Q: What does RPBE give for silicon diffusion along the coincidence-site-lattice interface between iridium (111) and nitrogen-terminated TiN(111) (coincidence-site match of 16:13 surface cells, θ = 13.9°, TiN strain 0.8%, 0.8%) (remark: the same calculation in r2SCAN missed its lab check; an idealized interface)?
A: The energy of substitutional Si relative to the lowest-energy Si configuration there is 0.00 eV, the energy difference between the substitutional Si–vacancy pair on Ir sites and the most stable state of Si there is 0.42 eV and the relative energy of the Si interstitial or interstitialcy, referenced to the most stable Si state there is 0.24 eV.

Q: What does r2SCAN give for volume diffusion of silicon in aluminum (remark: this method missed its lab check)?
A: The energy of substitutional Si relative to the lowest-energy Si configuration there is 0.00 eV and the energy difference between the substitutional Si–vacancy pair on Al sites and the most stable state of Si there is 0.66 eV.

Q: What does RPBE give for Si transport along the (10-12)/[1-210] symmetric tilt grain boundary in hexagonal close-packed Ru (remark: the same calculation in r2SCAN missed its lab check)?
A: The energy of substitutional Si relative to the lowest-energy Si configuration there is 0.00 eV, the energy difference between the substitutional Si–vacancy pair on Ru sites and the most stable state of Si there is 1.15 eV and the relative energy of the Si interstitial or interstitialcy, referenced to the most stable Si state there is 2.61 eV.